[PBEsol] hafnium zirconium tantalum sulfide (HfZrTaS6) (space group P3m1, #156): density of electronic states g(E) within roughly 0.4 eV on either side of the Fermi level = 0.266 states/eV per atom
[HSE06] calcium vanadium antimonide (CaV3Sb4) (space group Fmmm, #69), substitutional Nb on the vanadium site (site 1 of 2), 1 of 12 replaced: density of electronic states g(E) within roughly 0.4 eV on either side of the Fermi level = 0.559 states/eV per atom
[r²SCAN] CaAgF4 (space group I4/mcm), Cl substituting for F, 1 in 16 (remark: doubtful: the average over energy may be far from the value at the Fermi level itself, and can even change the other way): density of electronic states g(E) within roughly 0.4 eV on either side of the Fermi level = 0.441 states/eV per atom
[r²SCAN] hafnium cobalt germanide (Hf4Co7Ge6) (space group Im-3m, #229), substitutional Sc on the Hf site, 1 of 8 replaced: density of electronic states g(E) within roughly 0.4 eV on either side of the Fermi level = 0.438 states/eV per atom
[SCAN+rVV10] La9InAl2 intermetallic (space group P4/mmm, #123), substitutional Y on the La site (site 3 of 4), 1 of 18 replaced: density of electronic states g(E) within roughly 0.4 eV on either side of the Fermi level = 1.105 states/eV per atom
[HSE06] Ti5Ru8Al3 intermetallic (space group P2/m, #10), neutral Ti monovacancy (next to 1 Al, 8 Ru and 5 Ti), periodic cell with 32 atoms: density of electronic states g(E) within roughly 0.4 eV on either side of the Fermi level = 0.408 states/eV per atom
[PBEsol] D019 WIr3, substitutional Zn on the Ir site, 1 of 18 replaced: density of electronic states g(E) within roughly 0.4 eV on either side of the Fermi level = 0.568 states/eV per atom
[optB88-vdW] 2H-niobium disulfide, substitutional I on the S site, 1 of 16 replaced (remark: doubtful: the cells may differ in a second way, such as a distortion that only some of them made, so their differences needn't come from the stated change): density of electronic states g(E) within roughly 0.4 eV on either side of the Fermi level = 0.582 states/eV per atom